DFT results

a Ge dangling bond (backed by three Ge) near the interface of HfO2 on Ge(001), 0.6 Å into the Ge from interface 1, the upper (001) face of Ge against HfO2, total charge 0, reaction: Ge-H → H in one of that atom's back bonds by HISS (remark: one path at one site in one model; the bonds that change differ from those named; not checked against measurements) => energy of the transition state relative to the neutral passivated site alone 0.74 eV, energy of the final state relative to the neutral passivated site alone 0.53 eV